Simulation summary

| Formula | Theory | Remark | Gate threshold voltage shift [V] | Thickness increment Δt [angstrom] | Energy per cation with respect to the bulk crystalline oxide [eV] |
|---|---|---|---|---|---|
| a-SiO₂/largely crystalline HfO₂ with a mixed GdO_x–GeO_x layer (75% Gd, 25% Ge) | DFT (r2SCAN) | a learned potential made the glass | -0.382 | 2.639 | -0.083 |
| a-SiO₂/largely crystalline HfO₂ with a mixed GaO_x–LaO_x layer (75% Ga, 25% La) | DFT (r2SCAN) | a learned potential made the glass | -0.151 | 2.252 | 0.006 |
| a-SiO₂/largely crystalline HfO₂ with a mixed LuO_x–SnO_x layer (75% Lu, 25% Sn) | DFT (r2SCAN) | a learned potential made the glass | -0.332 | 2.499 | 0.301 |
| a-SiO₂/largely crystalline HfO₂ with a mixed UO_x–BO_x layer (75% U, 25% B) | DFT (r2SCAN) | a learned potential made the glass | -0.336 | 3.641 | 0.302 |
| amorphous SiO2/largely crystalline HfO2 with an oxide layer of 75% Zr and 25% Mg | DFT (r2SCAN) | a learned potential made the glass | -0.092 | 2.312 | 0.310 |
| a-SiO₂/largely crystalline HfO₂ with a mixed CeO_x–DyO_x layer (75% Ce, 25% Dy) | DFT (r2SCAN) | a learned potential made the glass | -0.391 | 2.899 | 0.386 |
| amorphous SiO2/largely crystalline HfO2 with an oxide layer of 75% Zr and 25% P | DFT (r2SCAN) | a learned potential made the glass | -0.114 | 2.965 | 0.038 |
| amorphous SiO2/largely crystalline HfO2 with an oxide layer of 75% Ho and 25% Ge | DFT (r2SCAN) | a learned potential made the glass | -0.332 | 2.539 | 0.047 |
| amorphous SiO₂/largely crystalline HfO₂ with an oxide layer of 3.6×10¹⁴ cations/cm², of which 50% are Pm and 50% are Zr | DFT (r2SCAN) | a learned potential made the glass; this method failed its lab check | -0.258 | 1.333 | 0.050 |
| a-SiO₂/largely crystalline HfO₂ with a mixed BaO_x–LaO_x layer (50% Ba, 50% La) | DFT (r2SCAN) | a learned potential made the glass | -1.017 | 3.024 | -1.061 |
| amorphous SiO2/largely crystalline HfO2 with an oxide layer of 50% Al and 50% Eu | DFT (r2SCAN) | a learned potential made the glass | -0.202 | 2.307 | 0.016 |
| a-SiO₂/largely crystalline HfO₂ with a mixed CaO_x–UO_x layer (50% Ca, 50% U) | DFT (r2SCAN) | a learned potential made the glass | -0.321 | 3.023 | -0.268 |
| amorphous SiO2/largely crystalline HfO2 with an oxide layer of Zr, at 3.6×10¹⁴ cations/cm² | DFT (r2SCAN) | a learned potential made the glass; this method failed its lab check | -0.005 | 1.338 | 0.443 |
| amorphous SiO2/largely crystalline HfO2 with an oxide layer of 75% Eu and 25% La | DFT (r2SCAN) | a learned potential made the glass | -0.453 | 2.793 | -0.264 |
| amorphous SiO2/largely crystalline HfO2 with an oxide layer of 50% Ce and 50% Ga | DFT (r2SCAN) | a learned potential made the glass | -0.253 | 2.535 | 0.415 |
| a-SiO₂/largely crystalline HfO₂ with a mixed LiO_x–AlO_x layer (75% Li, 25% Al) | DFT (r2SCAN) | a learned potential made the glass | -0.633 | 1.198 | -0.407 |
| a-SiO₂/largely crystalline HfO₂ with a mixed MoO_x–PbO_x layer (75% Mo, 25% Pb) | DFT (r2SCAN) | a learned potential made the glass | -0.467 | 4.177 | -0.409 |
| amorphous SiO2/largely crystalline HfO2 with an oxide layer of 75% Ge and 25% Sr | DFT (r2SCAN) | a learned potential made the glass | -0.500 | 2.636 | -0.176 |
| a-SiO₂/largely crystalline HfO₂ with a mixed GeO_x–ZrO_x layer (75% Ge, 25% Zr) | DFT (r2SCAN) | a learned potential made the glass | -0.076 | 2.740 | 0.400 |
| amorphous SiO₂/largely crystalline HfO₂ with an oxide layer of 3.6×10¹⁴ cations/cm², of which 50% are Be and 50% are La | DFT (r2SCAN) | a learned potential made the glass; this method failed its lab check | -0.301 | 1.045 | -0.011 |
| a-SiO₂/largely crystalline HfO₂ with a mixed TeO_x–LaO_x layer (75% Te, 25% La) | DFT (r2SCAN) | a learned potential made the glass | -0.716 | 3.469 | -0.390 |
| SiO₂(amorphous)/HfO₂(largely crystalline) with a layer of PaO_x containing 3.6×10¹⁴ cations/cm² | DFT (r2SCAN) | a learned potential made the glass; this method failed its lab check | -0.233 | 1.673 | 0.209 |
| a-SiO₂/largely crystalline HfO₂ with a mixed MoO_x–BaO_x layer (75% Mo, 25% Ba) | DFT (r2SCAN) | a learned potential made the glass | -0.727 | 4.155 | -0.827 |
| PbO_x-layered amorphous SiO₂/largely crystalline HfO₂ stack | DFT (r2SCAN) | a learned potential made the glass | -0.876 | 3.101 | -0.447 |
| a-SiO₂/largely crystalline HfO₂ with a mixed BeO_x–PO_x layer (50% Be, 50% P) | DFT (r2SCAN) | a learned potential made the glass | -0.254 | 2.517 | -0.234 |
| a-SiO₂/largely crystalline HfO₂ with a mixed TiO_x–UO_x layer (50% Ti, 50% U) | DFT (r2SCAN) | a learned potential made the glass | -0.193 | 3.311 | 0.213 |
| a-SiO₂/largely crystalline HfO₂ with a mixed TlO_x–LuO_x layer (75% Tl, 25% Lu) | DFT (r2SCAN) | a learned potential made the glass | -0.872 | 2.619 | -0.392 |
| amorphous SiO2/largely crystalline HfO2 with an oxide layer of 50% Be and 50% Cs | DFT (r2SCAN) | a learned potential made the glass | -1.373 | 2.528 | -0.844 |
| amorphous SiO2/largely crystalline HfO2 with an oxide layer of 75% Ta and 25% Ga | DFT (r2SCAN) | a learned potential made the glass | -0.124 | 3.027 | 0.250 |
| a-SiO₂/largely crystalline HfO₂ with a mixed GdO_x–ZrO_x layer (50% Gd, 50% Zr) | DFT (r2SCAN) | a learned potential made the glass | -0.202 | 2.659 | 0.105 |
| amorphous SiO2/largely crystalline HfO2 with an oxide layer of 50% Be and 50% Ge | DFT (r2SCAN) | a learned potential made the glass | 0.158 | 1.918 | 0.393 |
| amorphous SiO2/largely crystalline HfO2 with an oxide layer of V, at 3.6×10¹⁴ cations/cm² | DFT (r2SCAN) | a learned potential made the glass; this method failed its lab check | -0.183 | 1.880 | -0.175 |